First-principles data

| Formula | Symmetry | Case | expt. | Functional | Remark | Result |
|---|---|---|---|---|---|---|
| PbVO3 | P4mm | double counting: following, bands: r2scan, kelvin: 600, wavelength: 633 | - | r2SCAN+DMFT at 600 K with no U on the anions, paramagnetic, at long wavelengths | - | n(ω→0) from DMFT 2.59 |
| Po5Te4I | C2/m | - | - | r2SCAN+rVV10 | - | net magnetic moment μ 0.00 μB per atom |
| HfSnSe3 | Pnma | temperature: 600, bands: hse06, carriers: electrons, doping: 19 | - | r2SCAN's bands fitted to HSE06's (with spin-orbit coupling) | - | E_CBM − E_VBM of the bands used (HSE06+SOC) 1.31 eV |
| NiPd2O3 | Cccm | - | - | r2SCAN+U | - | maximum atomic magnetic moment μ_max 1.60 μB; magnetisation μ0M 0.00 T; energy gain of the FM state over the most stable alternative spin configuration -13 meV per magnetic atom |
| Zr6MoTe2 | P-62m | - | - | r2SCAN+rVV10 | the magnetic order is undecided | maximum atomic magnetic moment μ_max 0.21 μB; magnetisation μ0M 0.07 T; abs(P(EF)) 45 %; energy gain of the FM state over the most stable alternative spin configuration 4 meV per magnetic atom |
| BiNb3O9 | Pc | (001) surface | - | r²SCAN | - | surface energy σ 0.89 J m-2 |
| TiGe2O6 | P42/mnm | - | - | HSE | - | calculated minimum vertical gap between the valence and conduction bands 3.27 eV |
| Rb2HgGe | Cmcm | - | - | r2SCAN+rVV10 | - | formation energy -0.23 eV atom⁻¹ |
| GaN | P4_2/mnm | - | GaN (P63mc): thermal conductivity = 2 W/(cm K) (single crystal, 1e+18 carriers per cm³, in the basal plane, 298 K, n-type, laser flash), thermal conductivity = 200 W/(m K) (along c) | r²SCAN | - | r2SCAN phonon thermal conductivity in the a direction at 300 K from Boltzmann transport theory 135.89 W/m·K; b-axis κl at T = 300 K obtained by solving the BTE with the r²SCAN functional 135.89 W/m·K; lattice thermal conductivity along [001] at 300 K obtained by solving the BTE with r2SCAN force constants 182.74 W/m·K; phonon mean free path at 50% cumulative lattice thermal conductivity at 300 K (BTE, r2SCAN) 666.2 nm; lattice contribution to the thermal conductivity at 300 K (directional average, single isotope per element, r2SCAN + BTE) 163.17 W/m·K; four-phonon scattering fraction for heat-carrying modes at 300 K from the Boltzmann transport equation with r2SCAN 5.0 % |
| CsPt9AgGeSb2 | Amm2 | - | - | r²SCAN | - | net magnetic moment μ 0.00 μB per atom |
| ordered Sr0.5Ca1.5Cd | P6/mmm | - | - | r²SCAN | - | cell volume per atom 38.7 Å^3/atom |
| La3Ti2Ge2Si2N11 | P4_2bc | - | - | r²SCAN | - | rigidity modulus 65 GPa; modulus of elasticity in tension 164 GPa |